Ti2NiAl in I4/mmm
functional: r²SCAN
mean imaginary dielectric constant ε₂ due to interband transitions at wavelengths of 800 to 2500 nm: 39

La2Ir4Sb3As in P-4m2, tetragonal
functional: r²SCAN
mean imaginary dielectric constant ε₂ due to interband transitions at wavelengths of 800 to 2500 nm: 23

YHf2Co2 in I4/mmm, tetragonal
functional: r²SCAN
mean imaginary dielectric constant ε₂ due to interband transitions at wavelengths of 800 to 2500 nm: 29

La5CoBi2 in Pbam
functional: r2SCAN+rVV10
mean imaginary dielectric constant ε₂ due to interband transitions at wavelengths of 800 to 2500 nm: 28

HfNiPd2 in P4/mmm, tetragonal
functional: r²SCAN
mean imaginary dielectric constant ε₂ due to interband transitions at wavelengths of 800 to 2500 nm: 8.7

Ca2Pt4Zn3Al in P-4m2, tetragonal
functional: r²SCAN
mean imaginary dielectric constant ε₂ due to interband transitions at wavelengths of 800 to 2500 nm: 41

Zr3Nb2Sn3 in P63/mcm
functional: r²SCAN
mean imaginary dielectric constant ε₂ due to interband transitions at wavelengths of 800 to 2500 nm: 29

ZrV2Al5 in I4/mmm
functional: r²SCAN
mean imaginary dielectric constant ε₂ due to interband transitions at wavelengths of 800 to 2500 nm: 36